Computed values

hydrogen-terminated germanium (100)-(2×1) with one hydrogen atom at each end of every dimer, band of the N-C stretch of CH3 bonded to N (mixed with the C-C stretch of CH3 bonded to C; rock of CH3 bonded to C; one mode per cell) at the reacting site after the step Ge-H* + Hf(NEtMe)4 → Ge-NEtMe* + HfH(NEtMe)3, cell area 1.3 nm² by r2SCAN+rVV10 (remark: the product may have lower forms) => harmonic wavenumber 999 cm-1, harmonic wavenumber with D in place of H 832 cm-1
o-HfO2 in Pca21, complex of a Zr-for-Hf substitution and a N-for-O substitution (Zr_{Hf}–N_{O}), charge +3, at a 3-fold site of O, C1 symmetry, local vibrational mode: the 2nd highest of 2, mainly a stretch of O-N by r2SCAN meta-GGA (remark: its lab check passed, but had no case like this; may lie within the host's longitudinal optical band) => harmonic wavenumber 817 cm-1, harmonic wavenumber (¹⁵N in place of ¹⁴N at the defect's N) 801 cm-1, harmonic wavenumber (¹⁸O in place of ¹⁶O at an O 1.46 Å from the defect's N) 805 cm-1
Si(100)-(2×1), with one H on each dimer atom, band of the C-C stretch of CH3 bonded to C (mixed with the rock of CH3 bonded to C; the higher in wavenumber of 2 such; one mode per cell) at the reacting site after the step Si-H* + Hf(NEtMe)4 → Si-NEtMe* + HfH(NEtMe)3, 1.2 nm² cell by r2SCAN+rVV10 (remark: the product may have lower forms) => harmonic wavenumber 1076 cm-1
AlAs, complex of an O-for-As substitution and a Be-for-Al substitution (O_{As}–Be_{Al}), charge 0, C3v symmetry, local vibrational mode: the highest of 7, 2-fold degenerate by HSE06 at r2SCAN's lattice => harmonic wavenumber (64-site cell, one k-point) 572 cm-1